First-principles data

Calculations on Zn5S3Se2 (R3m, #160) with LDA yield a volume of 20.2 Å³ per atom.
With PBEsol, we obtain for Ca3AsPO8 (R3m) (+1% uniaxial strain along [11-20]) (remark: doubtful) a hole mass (harmonic mean over directions) of 2.644 m_e.